compound & case & functional & remark & barrier height measured from the adsorbed state [eV] & ETS relative to the separated reactants [eV] \\
\hline
clean (0001) surface of ruthenium & reaction Mo(NtBu)2(NMe2)2 → C12H29MoN4* + H* (by C-H scission; Mo(NtBu)2(NMe2)2 = bis(tert-butylimido)bis(dimethylamido)molybdenum), cell footprint 1.57 nm² & r2SCAN+rVV10 & this method missed its lab check on barriers & 0.44 & -3.76 \\